DFT results

- (101)-oriented alpha-cristobalite SiO$_2$ with 4.9 Q3 Si-OH surface sites per nm², band of the O-H stretch of hydrogen-bonded OH bonded to Si (one mode per cell) at the reacting site after the step O-HfCl3* + tBuOH → O-HfCl2(OtBu)* + HCl (earlier: HfCl4 binds at O-H and loses Cl as HCl), cell covering 1.6 square nanometres: r2SCAN+rVV10 (remark: not checked against measurements; the product may have lower forms) infrared band strength per cell for out-of-plane polarisation 240 km/mol